DFT results

## TlAg6Se (Cmcm, #63)
r2SCAN+rVV10 results
net magnetic moment μ: 0.00 μB per atom

## Cu2HgO2 (P41212)
r2SCAN+U results
net magnetic moment μ: 0.00 μB per atom

## calcium pyrovanadate (C2/m, #12)
r2SCAN+U results
bulk modulus B: 79 GPa

## Mn5Zn6Ge3N14 (R3, #146)
r²SCAN results
shear elastic modulus: 60 GPa
modulus of elasticity in tension: 162 GPa

## CrHf2Ge2TaN8 (P2221, #17)
r²SCAN results
net magnetic moment μ: 0.00 μB per atom

## SnBa2SbO6 (I4/mmm, #139)
r2SCAN+rVV10 results
enthalpy of formation: -2.42 eV atom⁻¹

## PtAg2H2 (Cmcm)
r2SCAN+rVV10 results
density ρ: 11.44 g/cc
signed distance to the hull of all other phases (positive above): 50 meV per atom
atomization energy per atom: 3.41 eV atom⁻¹
D(EF): 0.15 per eV per atom

## Sc4Se3S2 (R-3m, #166)
r2SCAN+rVV10 results
cell volume per atom: 21.2 Å^3/atom

## Cu2LaO4 (Pmmm, #47)
r2SCAN+U results
shear elastic modulus: 43 GPa
modulus of elasticity in tension: 116 GPa

## SnIn3Pt3PdTi4Li3 (R3m, #160)
HSE06 results
theoretical smallest direct gap: 1.29 eV

## alpha-trimagnesium dibismuthide
r2SCAN+rVV10 results
net magnetic moment μ: 0.00 μB per atom

## CdHgTe2 (I-42d, #122), temperature: 600, bands: hse06, carriers: holes, doping: 19
AMSET without the carriers' screening of phonons (r2SCAN's bands fitted to HSE06's, with spin-orbit coupling) results
AMSET-calculated hole mobility μh at 600 K: 26 cm²/Vs
AMSET-calculated p-type mobility at 600 K along the axis with the second-highest mobility: 25 cm²/Vs
ratio of POP to total scattering rate for holes in the pristine crystal at T = 600 K: 93 %
Fröhlich scattering rate for holes in the pristine material at 600 K: 122.2 per ps
AMSET carrier mobility at a p-type doping level of 10¹⁹ cm⁻³ and T = 600 K: 24 cm²/Vs
hole conductivity σp from AMSET (10¹⁹ holes/cm³, 600 K): 39 S/cm

## BeZn2Si3N6 (Pna21, #33)
HSE06 results
theoretical band-gap energy: 5.60 eV

## Sc2Y2Te3Se2S2 (P-1, #2), (011) surface
r²SCAN results
surface energy γ: 0.28 J m⁻²

## MoCsOBr3F2 (P-1, #2)
HSE06 results
theoretical smallest direct gap: 1.70 eV

## Hg3ZnS4 (I-42m), temperature: 300
r2SCAN+rVV10 results
lattice thermal conductivity along the most conductive direction at 300 K (BTE, r2SCAN): 0.48 W/mK
κL (avg., isotopically pure, 300 K, r2SCAN-BTE): 0.46 W/mK
τ_4ph⁻¹/τ_tot⁻¹ for heat-carrying modes (r2SCAN-BTE, T = 300 K): 45.0 %
κ-weighted median phonon MFP (r2SCAN, BTE, 300 K): 5.4 nm
BTE-calculated LTC along the a axis at 300 K using r2SCAN: 0.48 W/mK
BTE-calculated b-direction phonon thermal conductivity κph at 300 K in r2SCAN: 0.48 W/mK

## oxovanadium(V) phosphate (Imm2, #44)
r²SCAN results
shear elastic modulus: 44 GPa
modulus of elasticity in tension: 106 GPa

## Y7In3N2 (Cmmm)
r²SCAN results
net magnetic moment μ: 0.00 μB per atom

## AgInGa2As2S2 (Pmc21)
r2SCAN, harmonic results
lowest Γ-point optical phonon frequency (r2SCAN, negative if imaginary): 30 cm^-1
r2SCAN maximum zone-center phonon frequency without the nonanalytic correction: 357 cm^-1
lowest cell-doubling phonon frequency (r2SCAN, negative if imaginary): 16 cm^-1
r²SCAN minimum phonon frequency (negative if imaginary, otherwise set to 0): 0 cm^-1
highest frequency in the r²SCAN phonon dispersion: 361 cm^-1
mode-averaged phonon frequency ω_avg from the r2SCAN meta-GGA: 176 cm^-1

## Tl2SeS (P4/mbm, #127), temperature: 300, bands: hse06, carriers: electrons, doping: 19
perturbation theory (r2SCAN) results
high-frequency dielectric constant used as input to AMSET: 9.5

## Bi3Ho8O8Te (P4/mmm, #123)
r²SCAN results
bulk modulus B: 82 GPa

## ZrYB4 (P6/mmm, #191), (11-24) surface
r²SCAN results
surface energy γ: 2.58 J m⁻²

## Ti4Na3O8 (R-3m, #166)
r²SCAN results
remark: the magnetic order is undecided
maximum local magnetic moment: 0.55 Bohr magnetons
spontaneous magnetization: 0.00 T
absolute value of the spin polarization at EF: 0.00 %
energetic preference for ferromagnetism over the lowest-lying alternative ordering: -1 meV per magnetic atom

## bismuth pyrotitanate (Cc, #9)
r2SCANh results
static εr: 60.2
experimental value: Bi2Ti2O7 (Fd-3m): static permittivity = 104